Simulation summary

| compound | symmetry | system | theory | remark | result | experiment |
|---|---|---|---|---|---|---|
| Be3MgS3Se | P3m1 | - | B3LYP | - | calculated band gap 4.8 eV | - |
| As3Sc4Se | Pm-3m | - | GGA-PBEsol | - | Poisson's ratio (Hill average) 0.238; longitudinal speed of sound in a polycrystal 5.851 km/s; transverse speed of sound in a polycrystal 3.432 km/s; elastic Debye temperature 418.9 K | - |
| S2SeZn3 | P3m1 | - | GGA-PBEsol | - | lowest optical phonon at the zone centre (negative if imaginary) 57.09 cm⁻¹; mean lattice thermal conductivity at 300 K 17.70 W/(m K); lattice thermal conductivity across the c axis at 300 K 18.67 W/(m K); lattice thermal conductivity along the c axis at 300 K 15.77 W/(m K); mean lattice thermal conductivity at 300 K with a single isotope of each element 18.62 W/(m K) | - |
| S6TiZr | Pm | +5.4% shear strain between [010] and [001] | HSE06+D3(BJ) | - | calculated band gap 1.4 eV | - |
| SrAgZnGa | R3m | on the lattice of SrPdZnGa | GGA-PBEsol | - | resistivity from phonons at 300 K (in the basal plane) 20.03 μΩ cm; resistivity from phonons at 300 K (along c) 78.50 μΩ cm; electron-phonon coupling constant λ 0.593; electrons' mean free path at 300 K 5.632 nm | - |
| As2BGa2Sb | P3m1 | - | GGA-PBEsol | - | bulk modulus 78 GPa | - |
| stannite CoCu2GeSe4 | - | - | GGA-PBEsol | - | volume 21 Å³/atom | - |
| LuN3W | P2_1/m | - | r²SCAN | - | hole mass (harmonic mean over directions) 0.727 m_e; shear modulus (Hill average) 45.31 GPa; Young's modulus (Hill average) 115.8 GPa; Poisson's ratio (Hill average) 0.278; longitudinal speed of sound in a polycrystal 4.050 km/s | - |
| AgAl2CuTe4 | I-4 | - | r²SCAN | - | lattice constant a 6.188 Å; lattice constant c 12.12 Å; density 5.265 g/cm³; mean distance to the nearest neighbour 2.632 Å; shortest distance from Te to its first shell of neighbours 2.601 Å; longest distance from Te to its first shell of neighbours 2.770 Å | - |
| Au5Mo | P2/m | - | r²SCAN | - | density of states within about 0.4 eV of the Fermi level 0.488 states/eV per atom; spin polarisation near the Fermi level 6.16 %; highest zone-centre vibration of the computed cell 167.8 cm⁻¹; largest spin moment on one atom 2.591 μB | - |
| CoCu2Ni3 | P3m1 | - | HSEsol | - | density of states within about 0.2 eV of the Fermi level 0.354 states/eV per atom; spin polarisation near the Fermi level -40.34 %; largest spin moment on one atom 2.135 μB | - |
| At3CsRb2 | P-3m1 | +0.5% biaxial strain in the (0001) plane | r²SCAN | - | volume 57 Å³/atom | - |
| orthorhombic tridymite (O2Si) | C222_1 | +2% biaxial strain in the (100) plane, other dimensions held | HSE06 | - | calculated band gap 7.2 eV | unstrained O2Si (amorphous): band gap = 8.9 eV (approximate) |
| ZrNbVN3 | Cm | - | r2SCAN+SOC | - | density of states within about 0.2 eV of the Fermi level 0.535 states/eV per atom | - |
| As2BaCuSr | Cmc2_1 | +1.5% shear strain between [001] and [010] | PET-MAD-S 1.6 (machine-learned potential) | doubtful: it relaxed to a cell whose proportions differ from the given one's by over 8% | lowest optical phonon at the zone centre (negative if imaginary) -64.36 cm⁻¹ | - |
| HfMoN2 | P312 | - | r²SCAN | - | calculated band gap 0.0 eV | - |